HSE06 ΔSCF predicts that an O atom (bonded to 4 Hf at 2.17 to 2.24 Å; 3.1 Å from the defect's centre; 2.6 Å into the monoclinic HfO2 from the interface) at an O vacancy (charge -1; spin moment 1 μB; 0.8 Å into the monoclinic HfO2 from the interface) in a stack of monoclinic-phase (001) HfO2 on top of a-SiO2 (remark: atoms' shifts narrowly missed their lab check; one small model of the interface; the mean of any spin-split line) has a core-level O 1s binding-energy shift (relative to the same atom without the defect) of -0.29 eV.

r²SCAN ΔSCF on r²SCAN+rVV10 geometries predicts that an O atom (bonded to C, and to Cu of the surface; accepting an H bond from O) of intact adsorbed 2,2,6,6-tetramethyl-3,5-heptanedione (enol) on clean Cu(111) surface (coverage = 0.67/nm2) (remark: not checked against measurements) has a core-level O 1s binding-energy shift (relative to O bonded to C in gaseous Hthd, after adding the adsorbate-free surface's work function) of -0.76 eV, an initial-state part of the O 1s shift (relative to O bonded to C in gaseous Hthd, after adding the adsorbate-free surface's work function) of 1.49 eV and a final-state (screening) part of the O 1s shift (relative to O bonded to C in gaseous Hthd, after adding the adsorbate-free surface's work function) of -2.25 eV.

r²SCAN ΔSCF on HSE06 geometries predicts that an O atom (bonded to 3 Hf at 2.04 to 2.12 Å; 1.3 Å from the defect's centre; 5.4 Å into the amorphous HfO2 from the interface) at an O vacancy (charge +2; 5.5 Å into the amorphous HfO2 from the interface) in a stack of amorphous HfO2/amorphous In3GaZn2O8 heterostructure (remark: atoms' shifts narrowly missed their lab check; one small model of the interface; includes a wider rearrangement of the stack; atoms move off their sites) has a core-level O 1s binding-energy shift (relative to the same atom without the defect) of 1.04 eV.

r²SCAN ΔSCF on r²SCAN+rVV10 geometries predicts that an O atom (in C11H10Co2O5; bonded to C; one of 3 alike) of the adsorbed product of the step CCTBA → CO* + C11H10Co2O5* (CCTBA dissociates at its Co-C bond) on bare monoclinic HfO2(-111) (coverage 0.76 per nm²) (remark: not checked against measurements; the product may have lower forms; less sure, as electrons probably drifted into a level that the hole pulls down) has a core-level O 1s binding-energy shift (relative to O bonded to C in gaseous CCTBA) of -0.61 eV and a final-state (screening) part of the O 1s shift (relative to O bonded to C in gaseous CCTBA) of -0.87 eV.

r²SCAN ΔSCF predicts that an O atom (neighbours Ga at 1.89 Å (which has 4 O), Zn at 1.93 Å (4 O), In at 2.07 Å (6 O)) in amorphous phase of In-Ga-Zn-O with 1:3:6 cation stoichiometry (defect-free quenched configuration #5) (remark: not checked against measurements; a learned potential made the glass) has a core-level O 1s binding-energy shift (relative to its element's mean in the defect-free film) of 0.12 eV.

PBEsol ΔSCF on HSE06 geometries predicts that an O atom (bonded to 3 Al at 1.79 to 1.97 Å; 3.6 Å from the defect's centre; 2.5 Å into the amorphous Al2O3 from the interface) at an O vacancy with added 2 H (charge +2; 0.1 Å into the amorphous Al2O3 from the interface) in a stack of amorphous Al2O3/amorphous InGa3Zn2O8 heterostructure (remark: atoms' shifts narrowly missed their lab check; one small model of the interface; includes a wider rearrangement of the stack) has a core-level O 1s binding-energy shift (relative to the same atom without the defect) of 0.38 eV, an initial-state part of the O 1s shift (relative to the same atom without the defect) of 0.45 eV and a final-state (screening) part of the O 1s shift (relative to the same atom without the defect) of -0.07 eV.

r²SCAN ΔSCF on HSE06 geometries gives an O atom (bonded to 1 Ga at 1.84 Å, 2 Zn at 1.95 to 2.05 Å and 1 In at 2.21 Å; 3.0 Å from the defect's centre; 4.1 Å into the amorphous InGaZn4O7 from the interface) at C on O's site with added H (charge 0; spin moment 1 μB; 1.4 Å into the amorphous InGaZn4O7 from the interface) in a stack of amorphous Al2O3/amorphous InGaZn4O7 heterostructure (remark: atoms' shifts narrowly missed their lab check; one small model of the interface; the mean of any spin-split line; includes a wider rearrangement of the stack; atoms move off their sites) a core-level O 1s binding-energy shift (relative to the same atom without the defect) of 0.62 eV.

r²SCAN ΔSCF gives an O atom (neighbours Ga at 1.86 Å (which has 3 O), Ga at 1.91 Å (4 O), Zn at 1.98 Å (4 O); 2.84 Å from the defect) at an O vacancy holding one H (charge -1; as H on metal; the missing O was bonded to 1 Ga and 3 Zn; nearest metals Ga at 1.8 Å, Zn at 2.6 Å, Zn at 2.6 Å, Zn at 2.7 Å and Ga at 2.8 Å) in amorphous Ga-Zn oxide (Ga:Zn = 1:1) (remark: not checked against measurements; a learned potential made the glass; metals trap two of the electrons; includes a lasting rearrangement of the glass; without the cell's charged background, about 0.2 eV higher per unit of positive charge) a core-level O 1s binding-energy shift (relative to its element's mean in the defect-free film) of 0.29 eV.

r²SCAN ΔSCF on HSE06 geometries predicts that an O atom (bonded to 3 Al at 1.82 to 2.15 Å; 4.8 Å from the defect's centre; 6.5 Å into the amorphous Al2O3 from the interface) at an O vacancy (charge 0; 3.8 Å into the amorphous Al2O3 from the interface) in a stack of Al2O3 on Si(001) (remark: atoms' shifts narrowly missed their lab check; one small model of the interface; includes a wider rearrangement of the stack; not converged with the cell's size) has a core-level O 1s binding-energy shift (relative to the mean line inside the amorphous Al2O3 without the defect) of 0.52 eV.

HSE06 ΔSCF on r²SCAN geometries gives Mg_Ga-S_O in β-gallium(III) oxide (space group C2/m) (charge +1, on the Ga site with 6 O at 1.94 to 2.07 Å and the O site with 3 Ga at 1.84 to 1.94 Å, atom: O with 1 S at 1.70 Å and 2 Ga at 1.96 to 2.18 Å, 1.7 Å from the defect) (remark: such values missed their lab check) a core-level O 1s binding-energy shift (relative to the same site in the perfect crystal) of 2.32 eV and a core-level O 1s binding-energy shift (relative to the mean over O's sites in the perfect crystal) of 2.09 eV.

PBEsol ΔSCF on HSE06 geometries predicts that an O atom (bonded to 3 Al at 1.77 to 1.87 Å; 2.5 Å from the defect's centre; 2.7 Å into the amorphous Al2O3 from the interface) at an O vacancy (charge 0; 3.3 Å into the amorphous Al2O3 from the interface) in a stack of amorphous Al2O3 on amorphous In3GaZn2O8 (remark: atoms' shifts narrowly missed their lab check; one small model of the interface) has a core-level O 1s binding-energy shift (relative to the same atom without the defect) of -0.07 eV, an initial-state part of the O 1s shift (relative to the same atom without the defect) of 0.35 eV and a final-state (screening) part of the O 1s shift (relative to the same atom without the defect) of -0.42 eV.

r²SCAN ΔSCF on r²SCAN+rVV10 geometries gives an O atom (bonded to P of the surface) of reacted N2O (split into N2 (with no bond to the surface) and O (on P)) on clean InP(110) (coverage = 0.68/nm2) (remark: not checked against measurements; other products may be lower) a core-level O 1s binding-energy shift (relative to O bonded to N in gaseous N2O) of -7.73 eV, an initial-state part of the O 1s shift (relative to O bonded to N in gaseous N2O) of -3.77 eV and a final-state (screening) part of the O 1s shift (relative to O bonded to N in gaseous N2O) of -3.96 eV.